[WC] L10 NiPt [P4/mmm], (1 1 0) face, 7.6 Å film: work function = 5.26 eV
[r2SCAN+D3(BJ)] NiGa₂S₄ (nickel gallium sulfide) [P3̄m1], 2D sheet, 1 layer (remark: not the ground state): electron affinity = 3.68 eV
[PBEsol] Ti3MoSi4 [Pmmm], neutral Ti vacancy (site 3 of 3), under -1.5% of biaxial strain in the (010) plane (on the ordered crystal's own axes), 32-atom cell: mean outward shift of the defect site's first shell of neighbours = -0.073 Å, largest shift of a host atom = 0.209 Å
[rSCAN] GeSi₇ [I4̄2m], neutral germanium vacancy defect (VGe), 32-atom cell, Ge-rich (remark: doubtful: it includes the strain energy of another functional's geometry): formation energy = 3.75 eV
[PBEsol] Zn6P3ICl2, sheet: formation energy = -0.38 eV per atom
[r2SCAN+rVV10] Ni₃Au₂Cd₃ [Pmmm], neutral gold vacancy defect (VAu) (next to 4 Cd and 8 Ni), 32-atom cell: density of states within about 0.4 eV of the Fermi level = 0.616 states/eV per atom
[PBEsol] Na₂NiAlF₇ weberite, neutral aluminum vacancy defect (VAl), 44-atom cell: mean outward shift of the defect site's first shell of neighbours = 0.500 Å, largest shift of a host atom = 0.942 Å
[PBE] Fe₂AlGaF₁₀ [C2/m] (remark: doubtful): mean distance from Ga to its 6 nearest neighbours = 1.909 Å